When Mg2ZnSn2 (space group P2/c) is calculated with PET-OMAD-S (machine-learned potential), the lowest optical phonon at the zone centre (negative if imaginary) is 24.73 cm⁻¹.
When CdZnTe2 (space group R3m) (-1.5% biaxial strain in the (0001) plane) is calculated with bond-order (force field), the lowest optical phonon at the zone centre (negative if imaginary) is 61.49 cm⁻¹.
When pyrochlore Lu2Zr2O7 (space group Fd-3m, cubic) is calculated with MACE-MPA-0 (machine-learned potential), the lowest optical phonon at the zone centre (negative if imaginary) is -37.51 cm⁻¹.
When Ag4CuPdIn2 (space group Pmm2, orthorhombic) is calculated with DFT-PBE, the lowest optical phonon at the zone centre (negative if imaginary) is 46.18 cm⁻¹.